According to HSE06 on r2SCAN geometries, a Zn atom (bonded to 4 O; 3.11 Å from the defect) at an O vacancy (charge 0; the missing O was bonded to 1 In, 1 Ga and 1 Zn; nearest metals Ga at 1.6 Å, In at 1.8 Å, Zn at 1.9 Å, Zn at 3.1 Å and Zn at 3.1 Å) in amorphous InGaZnO4 of low density (5.53 g/cm³) (remark: such values missed their lab check; a learned potential made the glass; includes a lasting rearrangement of the glass) has a ⁶⁷Zn quadrupole coupling constant (C_Q) of -17.9 MHz.